Calculated properties

| Crystal | Space group | Theory | Remark | Energy of mixing ΔE_mix (reference states: NaNbO3 and KNbO3, both in space group P4/mbm) [meV atom⁻¹] |
|---|---|---|---|---|
| KNaNb2O6 | P4/mmm | GGA-PBE | doubtful: it includes the strain energy of another functional's geometry | 6.229 |